B2SbAs in No. 115, Ge substituting for As (Ge_As), dopant: Ge, 10% / DFT (PBE) / a 3.569 Å / lattice parameter c 5.064 Å / average bond length at the dopant site (4 nearest neighbors) 2.138 Å / per-atom volume change ΔV/V_0 -0.042 %
SnSi2Ge3 in P3m1, Sb substituting for Ge (next to 1 Ge and 3 Sn), 1 in 12 / DFT (PBE) / a 4.127 Å / lattice parameter c 10.21 Å / average bond length at the dopant site (4 nearest neighbors) 2.755 Å / per-atom volume change ΔV/V_0 2.172 %
GeBiSbTe4 in No. 160, 2D form, 1 ML / DFT (LDA) / electron affinity χ 4.47 eV
HfTi3N2 in No. 38 / DFT (PBEsol) / density of states within about 0.2 eV of the Fermi energy 0.472 states/eV per atom
Mg2SiO4 in No. 227 / hybrid DFT (HSE06) / calculated largest gap near E_F 6.652 eV / calculated energy separation between the highest filled and lowest empty states 6.652 eV [lab value: Mg2SiO4 (forsterite, Pnma): band gap = 8.8 eV (298 K, approximate value)]
MgCdS2 in No. 8 / DFT (PBEsol) / static ε_r 8.0
NbO2 (0 0 1) in No. 12, film 18.9 angstroms in thickness / DFT (r2SCAN) (remark: doubtful: it includes the strain energy of another functional's geometry) / E_surf 1.20 J/m^2
ZnTe in F-43m / DFT (r2SCAN) / calculated electronic band gap 1.79 eV [lab value: band gap = 2.26 eV (298 K)]